Computed values

compound, symmetry, case, theory, result, experimental value
LiBiCr2O8, R3, -, r2SCAN+rVV10, density 4.10 g/cm³; energy above competing phases 29 meV/atom; cohesive energy 4.67 eV/atom, -
AgPdRa₂, Amm2, -, r2SCAN meta-GGA, density 7.70 g/cm³; cohesive energy 2.81 eV/atom; states at Fermi level 0.516 per eV per atom, -
Sr2MnO4, I4/mmm, -, r2SCAN+U, density 5.45 g/cm³, -
MnLaBaH₆, F4̄3m, -, r2SCAN meta-GGA, density 5.14 g/cm³; energy above competing phases 48 meV/atom; cohesive energy 3.08 eV/atom, -
Rh₃Ce, Pm3̄m, -, r2SCAN meta-GGA, density 11.37 g/cm³; energy above competing phases -71 meV/atom; cohesive energy 5.73 eV/atom; states at Fermi level 0.78 per eV per atom, -
Mg2Ni6B, Fm-3m, -, r2SCAN meta-GGA, density 6.79 g/cm³; cohesive energy 4.40 eV/atom; states at Fermi level 0.778 per eV per atom, -
rhombohedral In₂ZnS₄, -, -, r2SCAN+rVV10, density 4.47 g/cm³; cohesive energy 3.50 eV/atom, density = 4.42 g/cm³ ((III)a layered polytype)
NiTh, Cmcm, -, GGA-PBE, density 11.13 g/cm³; energy above competing phases 9 meV/atom; cohesive energy 5.96 eV/atom; states at Fermi level 0.92 per eV per atom, -
B2 ZnSc, Pm3̄m, -, GGA-PBE, density 4.87 g/cm³; energy above competing phases -71 meV/atom; cohesive energy 2.99 eV/atom; states at Fermi level 0.99 per eV per atom, -
alpha-AgGaO2, R-3m, -, r2SCAN+rVV10, density 7.35 g/cm³; energy above competing phases -67 meV/atom; cohesive energy 4.44 eV/atom, -
PbKBr₃, R3̄, -, r2SCAN+rVV10, density 4.26 g/cm³; energy above competing phases 40 meV/atom; cohesive energy 3.08 eV/atom, -
YAsS, P2₁/m, NM calculation, r2SCAN meta-GGA, density 5.20 g/cm³; cohesive energy 5.11 eV/atom; states at Fermi level 0.01 per eV per atom, -